Within PBE0-D3(BJ)/SMD//B3LYP-D4, the rupture of the Si–Si bond in SiH(SiH3)2-SiH3 (a cluster representing silicon) by hydrolysis in aqueous medium with HF as promoter (3 further explicit waters, etchant at 1 mol/L, direct path with no adduct) (remark: this method missed its lab check) is found to have a Gibbs energy barrier at 25 °C (largest rise from the reactants or any minimum reached first) of 151.3 kJ/mol and a log10 of the Eyring rate per bond in s⁻¹ (25 °C, 1 mol/L of etchant) of -13.7. the aqueous oxidation of the Ga-P bond of Ga(OH)2(H2O)-PH2 (a cluster model of GaP) by HO2⁻ (3 further explicit waters, etchant at 1 mol/L, multistep oxidation) was studied in ωB97M-V/SMD//B3LYP-D4 (remark: this method missed its lab check; B3LYP-D4 and ωB97M-V disagree, so the saddle may be misplaced; probably too high, as this functional overestimates saddles with a long O-O bond; the metal has fewer neighbors than in many solids, so may react far more easily than its film; the metal may hold too few waters; ωB97M-V's barriers on metals are below measured ones), where its Gibbs energy barrier at 25 °C (largest rise from the reactants or any minimum reached first) equals 106.8 kJ/mol and its log10 of the Eyring rate per bond in s⁻¹ (25 °C, 1 mol/L of etchant) equals -5.9.